Computed values

Formula & System & Functional & Remark & Result \\
\hline
otherwise clean (11$\bar{2}$0)-oriented InN surface & reaction NH2* → NH* + H* (decomposition of an adsorbed fragment; the group's H moves to a surface N atom that is three or more bonds from its site, and its N atom bonds to a surface In atom that is two bonds from its site) at two bonded surface atoms (In-NH2 and N-H), 1.40 nm² slab cell & r²SCAN+rVV10 & this method missed its lab check on barriers & activation barrier 1.01 eV; backward reaction barrier 0.24 eV \\
Si0.5Ge0.5(100)-(2×1), with one Cl on each dimer atom & etch step (*Ge)2(*SiCl)GeCl → the surface without it + GeCl2(g) (GeCl2 leaving, with its neighbour's Cl), at a site where one Ge atom starts bonded to Cl at 2.16, Ge at 2.44, Ge at 2.45, Si at 2.47 Å, 1.22 nm² cell & r²SCAN+rVV10 & this method missed its lab check on barriers; for the first to leave a perfect terrace; no saddle was found; one random arrangement of the alloy & activation barrier 4.74 eV \\